First-principles data

| Compound | Case | Theory | Remark | Shortest H-bond distance r(H···O), surface-donated [angstrom] | Maximum adsorption-induced C–O bond length change [angstrom] | Maximum adsorption-induced O–H bond length change [angstrom] | Maximum adsorption-induced C–H bond length change [angstrom] |
|---|---|---|---|---|---|---|---|
| HCOOH adsorbed on amorphous SiO2 with 4.1 OH per nm² | coverage 0.69 per nm², intact | r²SCAN+rVV10 | one small patch, and a learned potential made the glass; the surface is metastable, as it has a lower form | 1.72 | -0.031 | 0.022 | -0.003 |